Computed values

Task: estimate the WC result for the VPt (1 1 0) surface (space group P4/mmm, tetragonal) (slab thickness = 5.7 Å).
Answer: WF 4.81 eV

Task: estimate the PET-OMat-S (machine-learned potential) result for Sr3Cu2AgZn3 (space group P-62c, hexagonal).
Answer: cell volume per atom 23.7 Å³/atom

Task: estimate the DFT (PBEsol) result for the Mg7In2 (11-20) surface (space group P-31m, trigonal) (slab thickness = 8.3 Å) (remark: doubtful: the cells may differ in a second way, such as a distortion that only some of them made, so their differences needn't come from the stated change).
Answer: near-Fermi-level density of states (DOS, window half-width ≈ 0.2 eV) 0.377 states/eV per atom

Q: What does rVV10 give for a freestanding sheet of CaMgP2Se6 (space group R3, rhombohedral) (2-layer-thick film)?
A: The energy of cleavage is 0.33 J m⁻².

Q: What does r2SCAN meta-GGA give for the Ca2Ag3In2 (0 0 1) surface (space group C2/m, monoclinic) (slab thickness = 13.1 Å)?
A: The avg. NN distance r_NN is 2.913 Å, the slab thickness between the outermost nuclei is 12.05 Å and the min. internuclear distance is 2.763 Å.

Q: What does DFT-LDA give for a Sn dopant on a Bi site in a sheet of GeBiSbTe4 (sublattice concentration 1/4) (remark: doubtful: the k-mesh, or the interpolation on it, may be too coarse)?
A: The WF is 5.14 eV.

Task: estimate the HSE06 hybrid DFT result for a Te dopant on an Al site (site 3 of 3) in Al4CO4 (space group Cmc2_1, orthorhombic) (sublattice concentration 1/24).
Answer: theoretical widest band gap in the vicinity of the Fermi level 1.784 eV, theoretical E_gap (HOMO-LUMO) 1.784 eV, cell spin magnetic moment 1 μ_B and largest on-site spin moment 0.179 μ_B

Task: estimate the r2SCAN meta-GGA result for Zr2TiPd5 (space group I4/mmm, tetragonal) (remark: doubtful: the cell and its end members may not have kept one structure).
Answer: mixing energy relative to Ti3Pd5 and Zr3Pd5 in the P4/mmm structure 5.593 meV per atom

Task: estimate the PET-OMat-S (machine-learned potential) result for CaAs (space group P-62m, hexagonal).
Answer: E_f -1.07 eV atom⁻¹

Task: estimate the MACE-MPA-0 (machine-learned potential) result for TiMoAl4 (space group Imma).
Answer: incompressibility 138 GPa

Q: What does r2SCAN meta-GGA give for Bi3AsSe3 (space group P2_1/m, monoclinic)?
A: The cell volume per atom is 30.9 Å³/atom.

Q: What does r2SCAN meta-GGA give for a Ge dopant on a B site in bandylite (H4CuBO4Cl) (sublattice concentration 1/4)?
A: The substitutional energy is 3.07 eV.

Q: What does r2SCAN meta-GGA give for FePd2Au (space group P4/mmm, tetragonal)?
A: The near-Fermi-level density of states (DOS, window half-width ≈ 0.4 eV) is 0.602 states/eV per atom, the spin polarisation near the Fermi level is -57.70 % and the largest on-site spin moment is 3.307 μ_B.

Q: What does SCAN+rVV10 give for the tetragonal YNbO4 (0 0 1) surface (space group I4_1/a, tetragonal) (slab thickness = 5.4 Å)?
A: The IP is 7.60 eV.

Q: What does HSE06 hybrid DFT give for a Ga dopant on a Si site (site 8 of 10) in SnSi5 (space group P1, triclinic) (sublattice concentration 1/30) (remark: doubtful: it includes the strain energy of another functional's geometry)?
A: The substitutional energy is 0.52 eV.

Task: estimate the HSE06 hybrid DFT result for HgZn4STe4 (space group Imm2).
Answer: theoretical E_gap 1.49 eV

Task: estimate the DFT (PBEsol) result for Pt3Cu2 (space group R-3m, rhombohedral).
Answer: cell volume per atom 13.7 Å³/atom

Q: What does optB88-vdW give for SrH2S2 (space group P-3m1, trigonal)?
A: The theoretical widest band gap in the vicinity of the Fermi level is 3.388 eV and the theoretical E_gap (HOMO-LUMO) is 3.388 eV.

Q: What does DFT (PBEsol) give for the (100) surface of SrAu3Si2 (space group C2/m) (21.9 Å film)?
A: The surface energy γ is 0.94 J m⁻².

Task: estimate the HSE06 hybrid DFT result for the Mg4ZnSn3 (1 1 0) surface (space group P4/mmm, tetragonal) (slab thickness = 6.8 Å) (remark: doubtful: it includes the strain energy of another functional's geometry).
Answer: surface energy γ 0.57 J m⁻²

Task: estimate the HISS result for the (110) surface of KCuH2 (space group C2/m) (16.6 Å film).
Answer: theoretical E_gap 2.86 eV

Task: estimate the TM result for a freestanding sheet of HfSTe (space group P3m1, trigonal) (3-layer-thick film).
Answer: near-Fermi-level density of states (DOS, window half-width ≈ 0.2 eV) 0.191 states/eV per atom

Task: estimate the HSE06 hybrid DFT result for a neutral C monovacancy (site 2 of 2) in Sc3TaNb2C6 (space group C2/m, monoclinic) (supercell size: 36 atoms).
Answer: near-Fermi-level density of states (DOS, window half-width ≈ 0.4 eV) 0.152 states/eV per atom

Task: estimate the HSE06 hybrid DFT result for H substituting for O in PbFCl-type EuOCl (space group P4/nmm) (1 in 8) (remark: doubtful: the run may have ended in a false, metastable or unconverged electronic or spin state).
Answer: substitutional energy 3.32 eV

Q: What does PET-OMat-S+D3(BJ) (machine-learned potential) give for a neutral Bi monovacancy (next to 4 S and 2 Te) in Bi3SbS2Te4 (space group P1, triclinic) (30-site supercell, all Δμ = 0 relative to the elemental phases)?
A: The defect formation enthalpy ΔH_f is 1.94 eV.

Q: What does DFT (PBEsol) give for a neutral S vacancy (next to 1 Mo and 2 V) in a sheet of MoVS4 (36-atom cell)?
A: The WF is 5.73 eV.

Task: estimate the GAM result for the Zn5S2SeTe2 (0 1 0) surface (space group Cm, monoclinic) (slab thickness = 8.1 Å).
Answer: theoretical lowest direct band-gap energy E_dir 2.183 eV

Task: estimate the r2SCAN meta-GGA result for a Zn dopant on a Na site in NaBGeO4 (space group I-4, tetragonal) (sublattice concentration 1/8).
Answer: cell parameter a 4.794 Å, unit-cell parameter c 6.919 Å, avg. dopant–NN distance (4 neighbors) 2.137 Å and ΔV/V (per-atom volumes) -0.279 %

Q: What does r2SCAN+D3(BJ) give for the TiV2C2 (11-20) surface (space group R-3m, rhombohedral) (slab thickness = 10.3 Å)?
A: The surface energy γ is 3.99 J m⁻².

Q: What does r2SCAN meta-GGA give for a P dopant on a Se site (3-fold site) in LaCuSe2 (space group P2_1/c, monoclinic) (sublattice concentration 1/16) (remark: doubtful)?
A: The cell spin magnetic moment is 0.407 μ_B and the largest on-site spin moment is 0.072 μ_B.

Q: What does r2SCAN+D3(BJ) give for TaNbS4 (space group Pm)?
A: The theoretical E_gap is 0.00 eV.

Task: estimate the BEEF-vdW result for the MgCd4S2Te3 (11-20) surface (space group R3m, rhombohedral) (slab thickness = 4.4 Å).
Answer: IP 5.93 eV